DFT results

phonons alone in PBEsol, with the spins held in order, at 300 K predicts that MnMgGe (P4/nmm, No. 129) has a mean free path of conduction electrons at room temperature limited by lattice vibrations alone of 3.4 nm and a phonon contribution to the electrical resistivity at room temperature of 88.77 uOhm cm.

r²SCAN predicts that Ti5HfC3 (C2/m, No. 12) has a CIELAB a* − b* of -1.0.

HSE gives Sm3WO9B (P6_3, No. 173) (remark: 4f levels left out) a calculated Eg^dir of 4.93 eV and a calculated band gap including spin-orbit coupling of 4.84 eV.

r²SCAN+U predicts that Mo2Mn2NaO10H3 (C2/m, No. 12) has a shear modulus of elasticity of 29 GPa and a modulus of elasticity in tension of 74 GPa.

HSE predicts that GaCdBO4 (I-4, No. 82) has a calculated bandgap energy of 4.3 eV.

r²SCAN predicts that the (001) face of CaB2C2 (I4/mcm, No. 140) has a work function φ of 1.3 eV.

GW (G₀W₀@r²SCAN) predicts that scheelite-type MoPbO4 (start: r²SCAN) has a calculated bandgap energy of 4.4 eV.

HSE06 with spin-orbit coupling where it matters, at 300 K predicts that Cd4Te3S (P3m1, No. 156) has a HSE06 hole DOS mass of 0.53 m_e.

r²SCAN predicts that Al4Fe9La6As (I4/mcm, No. 140) (remark: the magnetic order is undecided) has a magnetic moment per atom of 0.0 Bohr magnetons per atom.

r²SCAN+rVV10 gives SnZrTe4 (Cmc2_1, No. 36) a shear modulus of elasticity of 17 GPa and a modulus of elasticity in tension of 41 GPa.

HSEsol predicts that spinel Rh2CdO4 has a V/N of 12 Å^3/atom.

r²SCAN+rVV10 predicts that GaIn2 (I4/mcm, No. 140) has a V/N of 23 Å^3/atom.

r²SCAN gives Be2ZnTe3 (Cc, No. 9) a calculated density of 5.27 g/cm^3, an energy above the convex hull of competing phases of 10 meV per atom and a cohesive energy (E_coh) of 3.14 eV/atom.

a fit to the RPA's screening (on r²SCAN's bands) gives Y3ScS6 (R-3) an inverse screening length of 1.26 Å⁻¹.

HSE predicts that Cd2MgS3 (Imm2, No. 44) has a calculated Eg^dir of 2.82 eV.

r²SCAN gives Ga3Fe2Mn4 (P-3m1, No. 164) a bulk elastic modulus of 96 GPa.

r²SCAN gives the (31-1) surface of Hf2CuGe2 (C2/m) an E_surf of 1.6 J/m^2.

DD-RSH-CAM with spin-orbit coupling gives ZrCa2O4 (Pbam, No. 55) a calculated bandgap energy of 7.0 eV.

Boltzmann equation in r²SCAN, with Al's mass set to 69.7 predicts that CaAl9ZrO15(BO3) (P63/m) (temperature: 300, mass of: Al, mass: 69.7) has a directionally averaged κL at room temperature from the r2SCAN phonon BTE with one element's mass altered of 5.66 W m-1 K-1, a r2SCAN Boltzmann-transport lattice thermal conductivity κl along the best-conducting direction at room temperature after mass substitution on one element of 7.25 W m-1 K-1, a κ_lat along the lowest-conductivity axis (T = 300 K, BTE, r²SCAN, mass of one atomic species changed) of 4.86 W m-1 K-1, a lattice thermal conductivity anisotropy κ_max/κ_min at room temperature with one element's mass changed (BTE, r2SCAN) of 1.49, a r2SCAN BTE isotope-pure κph at room temperature, averaged over directions, with one element assigned a different mass of 5.73 W m-1 K-1 and a r²SCAN BTE mode-averaged phonon linewidth normalized by frequency at room temperature with mass substitution on one element of 1.61 %.

r²SCAN gives the (10-11) surface of α-quartz BeF2 (P3121) an E_surf of 0.8 J/m^2.

BSE on r²SCAN predicts that BeP2 (C2/c, No. 15) has a linear dichroism in Be K-edge XAS of 1.37 Mb and a redshift of the first beryllium K-edge peak from the conduction band onset by the Bethe-Salpeter equation of -2.7 eV.

r²SCAN gives Mg5Ag (Amm2) an E_form of -0.1 eV/atom.

r²SCAN gives La2CuIn8 (P4/mmm) a bulk elastic modulus of 57 GPa.

r²SCAN+rVV10 predicts that Bi2AsSe (R-3m, No. 166) has a magnetic moment per atom of 0.0 Bohr magnetons per atom.